Computed values

Crystal, Theory, Remark, Result
trigonal MgBr2(0001)/hexagonal CdBr2(0001) [4H polytype] interface, r2SCAN+rVV10, -, work of separation 0.196 J/m²; shortest distance across 3.94 Å; interface dipole -0.0494 eV
trigonal BeF2(10-11)/cubic RbCaF3(100) interface, r2SCAN+rVV10, -, work of separation 1.18 J/m²; shortest distance across 1.53 Å; interface dipole 2.94 eV
cubic VN(100)/orthorhombic IrSi(011) interface, r2SCAN+rVV10, -, work of separation 1.98 J/m²; shortest distance across 1.82 Å; contact potential -1.06 eV
tetragonal SmSF(001)/orthorhombic YScO3(001) interface, r2SCAN+rVV10, -, work of separation 1.13 J/m²; shortest distance across 2.26 Å; interface dipole 1.19 eV
Fm-3m Al(111) on R-3c Fe2O3(0001), r2SCAN+rVV10, this method failed a lab check: work of separation, work of separation 2.75 J/m²
Pm-3m SrTiO3(100) on Fm-3m BaTe(100), r2SCAN+rVV10, -, work of separation 0.607 J/m²; shortest distance across 2.72 Å; interface dipole 0.0461 eV
rhombohedral SrSn2As2(0001)/hexagonal AlN(11-20) interface, r2SCAN+rVV10, this method failed a lab check: work of separation, work of separation 0.651 J/m²
cubic KZnF3(100)/cubic PbTiO3(100) interface, r2SCAN+rVV10, -, work of separation 1.62 J/m²; shortest distance across 2.08 Å; interface dipole -1.96 eV
cubic NdCd(100)/rhombohedral InF3(11-20) interface, r2SCAN+rVV10, this method failed a lab check: work of separation, work of separation 4.74 J/m²
two-layer Nb3WSe8 slab, r2SCAN+rVV10, this method failed a lab check: work of separation, work of separation 0.374 J/m²
monoclinic ZnSiO3(110)/SiC(110) (F-43m) interface, r2SCAN+rVV10, -, work of separation 2.35 J/m²; shortest distance across 1.63 Å; interface dipole 0.464 eV
"orthorhombic BaCl2(101)/orthorhombic SrCaGe(101) interface, coincidence cell 3", r2SCAN+rVV10, -, work of separation 0.834 J/m²; shortest distance across 2.81 Å; interface dipole 1.48 eV
P-3m1 AgScSe2(10-10) on F-43m CdTe(100), r2SCAN+rVV10, -, work of separation 0.791 J/m²; shortest distance across 2.68 Å; interface dipole -0.348 eV
rhombohedral RbHoO2(10-11)/orthorhombic Bi2S3(100) interface, r2SCAN+rVV10, -, work of separation 0.570 J/m²; shortest distance across 2.11 Å; interface dipole -3.02 eV
orthorhombic Pd3Te2(010)/cubic NbFeSb(110) interface, r2SCAN+rVV10, this method failed a lab check: work of separation, work of separation 2.37 J/m²
SiO2(001) (I-42d)/cubic YN(100) interface, r2SCAN+rVV10, -, work of separation 2.95 J/m²; shortest distance across 1.76 Å; interface dipole 4.01 eV
"cubic MgO(100)/tetragonal AlInAs2(100) [zincblende (110)] interface, coincidence cell 2", r2SCAN+rVV10, -, work of separation 0.469 J/m²; shortest distance across 1.81 Å; interface dipole -1.69 eV
"cubic ZnSe(100)/orthorhombic BaTiO3(100) interface, coincidence cell 2", r2SCAN+rVV10, -, work of separation 1.13 J/m²; shortest distance across 1.92 Å; interface dipole 0.161 eV
"cubic Ta(100)/cubic ZnS(100) interface, coincidence cell 2", r2SCAN+rVV10, this method failed a lab check: work of separation, work of separation 3.05 J/m²
tetragonal Ta2B(101)/orthorhombic YScO3(001) interface, r2SCAN+rVV10, this method failed a lab check: work of separation, work of separation 2.56 J/m²
cubic Ge(100)/cubic RuS2(100) interface, r2SCAN+rVV10, -, work of separation 1.55 J/m²; shortest distance across 2.46 Å; interface dipole -0.389 eV
Pm-3m LuMg(110) on C2/m SrBi2O4(100), r2SCAN+rVV10, this method failed a lab check: work of separation, work of separation 0.823 J/m²
Fm-3m PbF2(110) on P21/c As2Se3(010), r2SCAN+rVV10, -, work of separation 0.362 J/m²; shortest distance across 2.92 Å; interface dipole -0.139 eV
"Fm-3m Co2FeAl(110) on Fm-3m CaF2(110), fit 2", r2SCAN+rVV10, this method failed a lab check: work of separation, work of separation 0.853 J/m²
hexagonal Ti2GaN(10-10)/hexagonal AlN(10-10) interface, r2SCAN+rVV10, this method failed a lab check: work of separation, work of separation 1.44 J/m²
tetragonal HfO2(001)/hexagonal BN(0001) interface, r2SCAN+rVV10, -, work of separation 0.329 J/m²; shortest distance across 2.92 Å; interface dipole 0.143 eV
orthorhombic ZnSiN2(010)/rhombohedral Ga2O3(01-12) interface, r2SCAN+rVV10, -, work of separation 3.44 J/m²; shortest distance across 1.69 Å; interface dipole 0.146 eV
cubic TiW(110) [bcc (110)]/cubic C(110) interface, r2SCAN+rVV10, this method failed a lab check: work of separation, work of separation 5.99 J/m²
tetragonal RuO2(100)/cubic ZrRh3(110) interface, r2SCAN+rVV10, -, work of separation 3.18 J/m²; shortest distance across 2.00 Å; contact potential 1.84 eV
tetragonal RuO2(100)/hexagonal ZrTe(10-11) interface, r2SCAN+rVV10, -, work of separation 4.11 J/m²; shortest distance across 1.94 Å; contact potential 1.86 eV
orthorhombic Fe3Al2Si4(010)/rhombohedral Ti2O3(01-12) interface, r2SCAN+rVV10, -, work of separation 1.71 J/m²; shortest distance across 1.83 Å; contact potential 1.03 eV
Ta(110) on a ZrO2-terminated BaZrO3(001) substrate, r2SCAN+rVV10, this method failed a lab check: a work of adhesion's change between two substrates, work of separation 1.84 J/m²; work of adhesion (at most twice the metal's surface energy) 1.84 J/m²; contact angle 111 degrees